Simulation summary

compound & space group & case & method & remark & result \\
\hline
the gas-phase addition RuOF4 + NH3 → Ru(NH2)(OH)F4 & - & - & r²SCAN-D4//ωB97X-D3(BJ) & not checked against measurements; spin-contaminated & heat of reaction ΔH at 298 K -47.1 kJ/mol \\
a-InGaZnO (In:Ga:Zn = 3:1:1) & - & O atom (bonded to 1 In and 2 Ga; 3.02 Å from the defect) at an O vacancy (charge 0; the missing O was bonded to 3 In and 1 Zn; nearest metals In at 1.8 Å, In at 2.1 Å, Zn at 2.4 Å, In at 2.4 Å and Ga at 2.9 Å) & LAK on r²SCAN geometries & such values missed their lab check; a learned potential made the glass & electric quadrupole coupling constant C_Q of the O-17 nucleus 4.55 MHz \\
OsAl & Pm-3m & Pd_Al & r²SCAN & not checked against measurements & Pd impurity formation energy, referenced to bulk Pd and bulk Al 2.27 eV \\
4H-silicon carbide & P63mc & (Al_Si–Cl_C) defect complex, 4H polytype, charge -2, on the C site with 4 Si at 1.88 to 1.90 Å and the Si site with 4 C at 1.88 to 1.89 Å, atom: Si with 3 C at 1.85 Å and 3 Si at 2.47 to 2.49 Å, 2.6 Å from the defect & r²SCAN ΔSCF & such values missed their lab check; the frozen core may make Si's shifts 10 to 20% too large & Si 2p binding energy shift with respect to the corresponding site in the pristine bulk -1.72 eV; ΔE_B(Si 2p) relative to the perfect-crystal Si site average -1.70 eV; Si 2p initial-state CLS vs. the equivalent site in defect-free bulk -1.31 eV; final-state contribution to the Si 2p core-level shift relative to the same site in the perfect crystal -0.41 eV \\